Computed values

hybrid DFT (HSE06) predicts that O vacancy in the vicinity of the a-In3GaZn2O8/a-HfO2 interface (0.4 Å into the amorphous HfO2 from interface 1, at a site bonded to 2 Hf + 1 In + 1 Zn) (remark: one site in one model; shallow levels aren't counted; includes a wider rearrangement of the stack; a lower structure may be missing) has a stable charge with the Fermi level at the VBM of amorphous In3GaZn2O8 of 2 e and a stable charge with the Fermi level at the CBM of amorphous In3GaZn2O8 of 0.00 e.